Simulation summary

HISS predicts that CdPd$_{7}$ (Fm$\bar{3}$m) has a V/N of 15.4 Å^3/atom. vdW-DF-C09 predicts that LuK$_{3}$H$_{2}$F$_{4}$ (C2/m) (on the lattice of K3ScH2F4) has a theoretical minimum direct band gap of 4.350 eV. PBEsol predicts that LaBaO$_{6}$I (P312) has a theoretical minimum direct band gap of 2.139 eV. HSE06 predicts that Zr2STe3 (Pm) (on the lattice of Ti2STe3) has a theoretical bandgap energy of 0.00 eV. WC predicts that Mg2CuAs2O8 (P-1) has a largest atomic spin magnetic moment of 0.617 μB. PBEsol gives Zr$_{5}$HfO$_{6}$ (P$\bar{6}$2m) a polycrystalline shear modulus in the Voigt-Reuss-Hill approximation of 127.1 GPa, a Young's modulus (Voigt–Reuss–Hill average) of 318.6 GPa, an elastic constant C$_{11}$ of 364.3 GPa, an elastic constant C$_{12}$ of 110.9 GPa, an elastic constant C$_{13}$ of 153.9 GPa and an elastic constant C$_{33}$ of 380.9 GPa. PBEsol gives HfSn$_{3}$O$_{8}$ (C222) a Θ$_{D}$ (elastic) of 374.1 K. Experiment gives RhAl (Pm-3m) a density of 8.1 g/cm³ (X-ray). r2SCAN gives RhAl (P213) a theoretical density of 7.854 g cm⁻³, an average nearest-neighbor distance of 2.503 Å, a lattice parameter a of 4.789 Å and an avg. NN distance at the Rh site (7 neighbors) of 2.566 Å.